Calculated properties

Formula	Space group	Method	Result
Ca2NiZn3Ge4	P-4m2	r²SCAN	interband ε2 (0.5 eV) 46; interband ε2 (0.75 eV) 34; interband ε2 (1 eV) 28; interband ε2 (1.25 eV) 20; interband ε2 (1.5 eV) 12; interband ε2 (2 eV) 14
Sc2SbN	No. 129	r²SCAN	absorption of a small sphere in water (400 to 700 nm) 12 μm²/μm³; absorption of a small sphere in water (700 to 1350 nm) 5.3 μm²/μm³